β-Si₃N₄(0001) with NH₂ and NH coverages of 6.0 and 6.0 nm⁻², band of the antisymmetric N-H stretch of hydrogen-bonded NH2 bonded to Si (one mode per cell) at the reacting site after the step Ru(chd)(CO)3 → Ru(chd)(CO)2* + CO (chd = 1,3-cyclohexadiene), 1.5 nm² surface cell by r2SCAN+rVV10 (remark: such values missed their lab check in r2SCAN+rVV10; the product may have lower forms; rough for a hydrogen-bonded group) -> Morse-estimated fundamental ν01 3484 cm^-1
α-cristobalite SiO2(101) with 4.9 single silanols per nm², band of the O-H stretch of weakly hydrogen-bonded OH bonded to Si (the lower in wavenumber of 2 such; one mode per cell) at the reacting site before the step O-H* + Si(nPr)Cl3 → O-SiCl3* + C3H8, 1.6 nm² cell by r2SCAN+rVV10 (remark: such values missed their lab check in r2SCAN+rVV10; rough for a hydrogen-bonded group) -> Morse-estimated fundamental ν01 3500 cm^-1
AlN(10-10), with one NH2 on each top Al and one H on each top N, band of the symmetric N-H stretch of weakly hydrogen-bonded NH2 bonded to Al (2 modes per cell) at the reacting site before the step N-H* + N-Hf(NH2)3* → (N)2Hf(NH2)2* + NH3 (earlier: HfCl4 binds at N-H and loses Cl as HCl, then NH3 replaces the grafted group's Cl with NH2, releasing HCl (three times)), 0.9 nm² cell by r2SCAN+rVV10 (remark: rough for a hydrogen-bonded group) -> Morse-estimated fundamental ν01 3294 cm^-1